The Nb–H complex (Nb_Hf–H_i) in m-hafnium(IV) oxide (charge +1, spin 1/2, about C1 symmetry, nucleus: Hf with 7 O at 2.04 to 2.24 Å, 3.41 Å from the atom with the most spin) was studied in HSE06, where its net spin on the atom (in its Voronoi cell) equals 0.003 electrons and its net d spin on the atom (in its PAW sphere) equals 0.003 electrons.
Mg on Si's site in 3C-SiC in F-43m (3C polytype, charge -1, spin 1/2, about C3v symmetry, nucleus: Si with 4 C at 1.86 to 1.89 Å, 1.86 Å from the atom with the most spin, mean of 3 alike) was studied in HSE06, where its net spin on the atom (in its Voronoi cell) equals 0.003 electrons, its net s spin on the atom (in its PAW sphere) equals -0.003 electrons, its net p spin on the atom (in its PAW sphere) equals -0.007 electrons and its net d spin on the atom (in its PAW sphere) equals 0.009 electrons.